First-principles data

[r2SCAN meta-GGA] SrCa2Ga2 (I4/mmm), Ba substituting for Sr, 1 in 5: density of states within about 0.4 eV of the Fermi level = 0.779 states/eV per atom
[HSE06 hybrid DFT] YAgIn5 (P4/mmm), Al substituting for In (12-fold site), 5% Al: density of states within about 0.4 eV of the Fermi level = 0.359 states/eV per atom
[r2SCAN meta-GGA] Mn2FeS4 (Cm), neutral vacant S site (site 2 of 3), cell size N_atoms = 28: density of states within about 0.4 eV of the Fermi level = 0.449 states/eV per atom, spin polarisation near the Fermi level = -4.81 %, net spin moment of the cell = 2.085 μB, largest spin moment on one atom = 4.219 μB
[SG4] Cu4Hf3Si4 (C2/m), In-for-Si substitution (3-fold site), substitution level 1/12: density of states within about 0.4 eV of the Fermi level = 0.385 states/eV per atom
[OFR2] Hf2CN (R3m), neutral C interstitial, cell size N_atoms = 28: density of states within about 0.4 eV of the Fermi level = 0.286 states/eV per atom
[HSE06 hybrid DFT] Sc5Se4S (Immm), neutral Sc vacancy (site 3 of 3), 30-atom cell: density of states within about 0.4 eV of the Fermi level = 0.449 states/eV per atom
[HSEsol] Ag4YMg6 (P-6m2), Au-for-Mg substitution (4-fold site), substitution level 1/18: density of states within about 0.4 eV of the Fermi level = 0.353 states/eV per atom
[HSE06 hybrid DFT] FeHfB4 (Cmmm), N-for-B substitution (site 2 of 3), substitution level 1/16: density of states within about 0.4 eV of the Fermi level = 0.252 states/eV per atom
[PBEsol+U+SOC] YSi3 (I4/mmm), Yb substituting for Y (site 1 of 2), 1 in 8: density of states within about 0.4 eV of the Fermi level = 0.359 states/eV per atom
[GGA-PBEsol] Fe4LaSr3O12 (Im-3m): density of states within about 0.4 eV of the Fermi level = 0.305 states/eV per atom, largest spin moment on one atom = 2.735 μB
[HSE06 hybrid DFT] B20 NiSi (P213), Ru-for-Si substitution, substitution level 1/16: density of states within about 0.4 eV of the Fermi level = 0.258 states/eV per atom
[OFR2] Sc3GaO (P63/mmc), In substituting for Ga, 1 in 6: density of states within about 0.4 eV of the Fermi level = 0.801 states/eV per atom
[BLYP] Ag3Pt13 (P-6m2), neutral vacant Ag site (site 1 of 2), cell size N_atoms = 48: density of states within about 0.4 eV of the Fermi level = 1.114 states/eV per atom
[r2SCAN meta-GGA] Al6Co5Rh (P4/mmm), Sn-for-Al substitution (site 1 of 3), substitution level 1/24 (remark: doubtful: the cells may be in different spin or electronic states, so their differences needn't come from the stated change): density of states within about 0.4 eV of the Fermi level = 0.279 states/eV per atom
[HSE06 hybrid DFT] Mo2Nb3HfN6 (P3m1): density of states within about 0.4 eV of the Fermi level = 0.290 states/eV per atom
[optB86b-vdW] Ni9Co3Fe4 (P-4m2), Pd-for-Ni substitution (site 3 of 5), 11.1% Pd doping: density of states within about 0.4 eV of the Fermi level = 0.864 states/eV per atom, spin polarisation near the Fermi level = -51.57 %, net spin moment of the cell = 21.16 μB, largest spin moment on one atom = 2.896 μB
[HSE06 hybrid DFT] ZrSiP2 (P1): density of states within about 0.4 eV of the Fermi level = 0.051 states/eV per atom
[MS-B86bl] AuPd2Hf (P4/mmm), neutral Hf antisite on the Au site, cell size N_atoms = 32: density of states within about 0.4 eV of the Fermi level = 0.409 states/eV per atom
[HSE06 hybrid DFT] T′-phase CuLa2O4, Eu-for-La substitution, substitution level 1/10: density of states within about 0.4 eV of the Fermi level = 0.000 states/eV per atom, net spin moment of the cell = 3 μB, largest spin moment on one atom = 5.969 μB
[rev-vdW-DF2] TaNi4Cu (F-43m), neutral C interstitial, 24-atom cell: density of states within about 0.4 eV of the Fermi level = 0.676 states/eV per atom
[N12] Ni14MnV (P4/mmm): density of states within about 0.4 eV of the Fermi level = 1.512 states/eV per atom, spin polarisation near the Fermi level = -22.39 %, largest spin moment on one atom = 2.990 μB
[rVV10] HfZr2NbTe8 (P-1): density of states within about 0.4 eV of the Fermi level = 0.484 states/eV per atom
[DFT-LDA] IrLaSiP (P4/nmm), neutral vacant P site, cell size N_atoms = 32: density of states within about 0.4 eV of the Fermi level = 0.383 states/eV per atom
[r2SCAN meta-GGA] tetragonal Heusler CoRh2Sb, Cu-for-Co substitution, substitution level 1/8: density of states within about 0.4 eV of the Fermi level = 0.380 states/eV per atom, spin polarisation near the Fermi level = -10.95 %, net spin moment of the cell = 15.79 μB, largest spin moment on one atom = 1.994 μB
[OFR2] InMg3 (P63/mmc), Ge-for-In substitution, substitution level 1/12: density of states within about 0.4 eV of the Fermi level = 0.427 states/eV per atom
[BLYP] Bi3Ca9N2 (P-3m1): density of states within about 0.4 eV of the Fermi level = 0.430 states/eV per atom
[r2SCAN meta-GGA] Ni6Ge2Si (P-62m), Pt-for-Ni substitution (13-fold site), substitution level 1/18: density of states within about 0.4 eV of the Fermi level = 0.333 states/eV per atom
[HSE06 hybrid DFT] Ga6AuY (P4/mmm), Pt-for-Au substitution, substitution level 1/4: density of states within about 0.4 eV of the Fermi level = 0.238 states/eV per atom
[r2SCAN meta-GGA] Hf3Pd4 (R-3), neutral O interstitial, 28-atom cell: density of states within about 0.4 eV of the Fermi level = 0.558 states/eV per atom
[optB86b-vdW] NbSe2 (P63/mmc), Ir substituting for Nb (site 2 of 2), 1 in 12: density of states within about 0.4 eV of the Fermi level = 0.608 states/eV per atom
[vdW-DF2] CaPdIn5 (P4/mmm): density of states within about 0.4 eV of the Fermi level = 0.379 states/eV per atom
[HISS] ZnY2Sb4 (P-4m2), neutral vacant Sb site (site 2 of 3), cell size N_atoms = 28: density of states within about 0.4 eV of the Fermi level = 0.262 states/eV per atom